{"compound": "Cu3Ga3S2O4", "space_group": "P-1", "method": "DFT (r2SCAN)", "remark": "doubtful: it includes the strain energy of another functional's geometry", "mixing energy relative to CuGaO₂ and CuGaS₂ in the R3̄m structure [meV/atom]": 81.38}